Computed values

We ran ωB97M-V//ωB97X-D3(BJ) on gaseous HfCl3(NH3)⁻ (anion of: amminetrichlorohafnium) and found that its multiplicity of the most stable spin state is 1. We ran HSE06+rVV10 on r2SCAN+rVV10 geometries on one Mn atom on free-standing graphene with a divacancy rebuilt as three pentagons and three heptagons (remark: the same calculation in r2SCAN+rVV10 missed its lab check; a lower path may be missing) and found that its transition-state energy relative to the isolated atom, for passage through the sheet is 2.47 eV and its transition-state energy for passing through the sheet, relative to an adatom on the pristine sheet is 2.50 eV. When gaseous SiF2Br (name: bromodifluorosilyl radical) is calculated with binary-encounter-Bethe (BEB) theory on Hartree-Fock orbitals with an ωB97M-V threshold (remark: not checked against measurements), the electron-impact ionisation rate coefficient for Maxwellian electrons at kT = 2 eV is 1.5e-16 m³/s, the electron-impact ionisation rate coefficient for Maxwellian electrons at kT = 3 eV is 1.3e-15 m³/s, the electron-impact ionisation rate coefficient for Maxwellian electrons at kT = 5 eV is 9.1e-15 m³/s and the electron-impact ionisation rate coefficient for Maxwellian electrons at kT = 10 eV is 5e-14 m³/s. When an O atom (bonded to 3 In and 1 Ga; 3.19 Å from the defect) at an O vacancy (charge +2; the missing O was bonded to 3 In and 1 Zn; nearest metals In at 2.1 Å, Zn at 2.1 Å, In at 2.3 Å, In at 2.7 Å and In at 3.3 Å) in amorphous In-Ga-Zn-O (In:Ga:Zn = 2:1:2) is calculated with LAK on r2SCAN geometries (remark: such values missed their lab check; a learned potential made the glass), the electric quadrupole coupling constant C_Q of the O-17 nucleus is -4.09 MHz. We ran DFT (PBEsol) on the polar Pca2₁ phase of HfO₂ with 18.8 cat.% Sn (zero stress, single Hf₂₆Sn₆O₆₄ SQS, single domain, axis 1 ∥ long axis, axis 3 ∥ P (fluorite reference)) (remark: not checked against measurements) and found that its thin-film piezoelectric coefficient d33,f along c, substrate-clamped is -6.38 pm/V. When a surface Ga atom (bonded to 3 N, and to O of the adsorbate; level with the adsorbate-free surface's top heavy atom; Ga-N 1.85 to 1.96 Å, Ga-adsorbate O 1.90 Å) beside reacted acetylacetone (enol) (split into C5H7O2 (on Ga) and H (on N)) on clean GaN(10-10) (areal coverage of 1.01 per square nanometer) is calculated with HSE06 ΔSCF on r2SCAN+rVV10 geometries (remark: its lab check passed, but had no case like this; other products may be lower), the Ga 2p3/2 binding energy shift relative to the substrate peak is 0.19 eV. When an isolated system of one neutral antimony atom and one neutral barium atom (lowest electronic state found, head-on collision, vs. center-of-mass energy) is calculated with scalar-relativistic MP2 (remark: not checked against measurements), the minimum internuclear distance at a collision energy of 1000 eV is 0.748 angstrom and the minimum internuclear distance at a collision energy of 3000 eV is 0.537 angstrom. When single S adsorbate per surface cell on the (010) surface of MnP-type NiSi (cell cross-section parallel to the surface: 114 Å²) is calculated with PBEsol + Boltzmann transport (remark: the same calculation in r2SCAN missed its lab check on pure metals), the non-specularity 1 − p of electron scattering (0 if specular) is 0.643, the current-direction-averaged slope of film resistivity versus inverse thickness per surface, thick-film limit is 13.97 μΩ cm nm, the (ρ − ρ_bulk)·d per surface of a thick film, current parallel to [100] is 10.71 μΩ cm nm, the (ρ − ρ_bulk)·d per surface of a thick film, current parallel to [001] is 17.23 μΩ cm nm, the per-defect diffuse scattering cross section is 28.4 Å² and the surface-defect resistivity increase times thickness, referred to the clean surface, per 1 nm⁻² of defects is 6.17 μΩ cm nm. When a W atom (bonded to 1 O at 2.00 Å and 9 W at 2.65 to 3.32 Å; in the electrode's outer plane that the polarization points away from) in a stack of orthorhombic Hf0.5Zr0.5O2 between W(001) electrodes is calculated with r2SCAN ΔSCF (remark: atoms' shifts narrowly missed their lab check; one small model of the interface), the Fermi-level-referenced W 4f7/2 binding energy (calibrated with one measured line) is 30.92 eV and the E_B(W 4f) − mean E_B(W 4f, electrode interior) is -0.04 eV. When H loss from CH₃C(CH)CH₂* to give CH₃C(CH)CH* and H* on the Si-terminated (10-11) facet of hexagonal-phase MoSi₂ is calculated with harmonic transition-state theory on RPBE//rev-vdW-DF2, the log10 of the forward rate constant in s⁻¹ at 200 °C is 5.2, the log10 of the forward rate constant in s⁻¹ at 300 °C is 6.6, the log10 of the forward rate constant in s⁻¹ at 400 °C is 7.5 and the base-10 logarithm of the per-site reverse rate constant in s⁻¹ at 300 °C and unit coverages is 3.9. We ran HSE06 hybrid DFT on an O vacancy in a stack of monoclinic HfO2(010) between TiN(001) electrodes with 3.7 more O per nm² (10.0 Å from the electrode's outer plane at interface 1, in the monoclinic HfO2, at a site bonded to 3 Hf, 9.4×10¹³ per cm²) (remark: one site in one model; includes a wider rearrangement of the stack; not checked against measurements) and found that its formation energy at the Fermi energy of the electrode, using the O₂ molecule as the chemical potential reference is 6.25 eV, its scavenging reaction energy, this site's O to an inner N site of the electrode with the N pushed interface-ward or into the interface, negative if favorable is 7.28 eV, its energy change on transferring O from this site to a pre-existing N vacancy in the gate metal (negative if favorable) is 2.45 eV and its O transfer energy from this site to the nearer interface (negative = favourable) is 4.10 eV. We ran r2SCAN meta-GGA on an O atom (bonded to 4 In; 3.44 Å from the defect) at an O vacancy (charge 0; the missing O was bonded to 4 In; nearest metals In at 1.6 Å, In at 1.8 Å, In at 2.2 Å, In at 2.5 Å and In at 3.6 Å) in amorphous In₂O₃ (remark: not checked against measurements; a learned potential made the glass; with the core hole its sign may differ) and found that its initial-state O 1s binding energy relative to the average for oxygen in the defect-free film is 0.30 eV and its initial-state O 1s core-level binding energy shift relative to the same atom in the defect-free structure is -0.01 eV.